Computed values

Calculations on Li2SrBr4 (P-1, No. 2) with DFT-r2SCAN yield a bulk modulus of 14 GPa.
Calculations on DyRuSi2 (Cmcm, No. 63) with DFT-r2SCAN yield a bulk modulus of 137 GPa.
With DFT-r2SCAN, we obtain for CaHf2ZrN4 (R-3m, No. 166) a bulk modulus of 221 GPa.
Calculations on 2H-WTe2 with r²SCAN+rVV10 yield a bulk modulus of 41 GPa.
With DFT-r2SCAN, we obtain for KMo14Se4 (P4/mmm, No. 123) a bulk modulus of 92 GPa.
With DFT-r2SCAN, we obtain for TaNi4Be (R3m) a bulk modulus of 232 GPa.
With r²SCAN+rVV10, we obtain for Nb2Mo3O14 (Cm, No. 8) a bulk modulus of 84 GPa.
With DFT-r2SCAN, we obtain for LiBe2AlTe4 (Pc) a bulk modulus of 44 GPa.
Calculations on Ti4PbC3 (R-3m) with DFT-r2SCAN yield a bulk modulus of 175 GPa.
With DFT-r2SCAN, we obtain for Ba2Ca2Ni13 (R-3m, No. 166) a bulk modulus of 30 GPa.
With r²SCAN+rVV10, we obtain for ordered Zr0.5Ti0.5Te2 (P2/m, No. 10) a bulk modulus of 29 GPa.
With DFT-r2SCAN, we obtain for Sr3Pd4H12 (P4/mmm, No. 123) a bulk modulus of 84 GPa.
Calculations on Sc4AsSe4 (I4/m, No. 87) with DFT-r2SCAN yield a bulk modulus of 67 GPa.
With DFT-r2SCAN, we obtain for Tl2ReO6 (P42/mnm) a bulk modulus of 137 GPa.
Calculations on Sc5Zr2Ta3Os10 (R3m, No. 160) with DFT-r2SCAN yield a bulk modulus of 229 GPa.
Calculations on MgBeHfS4 (Pnma) with DFT-r2SCAN yield a bulk modulus of 85 GPa.